SiC (P63/mmc) was studied in SCAN (remark: doubtful: it includes the strain energy of another functional's geometry), where its energy relative to the P3m1 structure equals 847.0 meV/atom.